Calculations on a BiOBr/PtTe<sub>2</sub> heterobilayer with r2SCAN+rVV10 (remark: unreliable, as it has next to no gap) yield a binding energy of 12.3 meV/Å², a spacing of 3.65 Å and an interface dipole of -0.0400 eV.

With DFT (r2SCAN), we obtain for Lu2MoO6 in C2/c a shear modulus of 58 GPa and a Young's modulus of 152 GPa.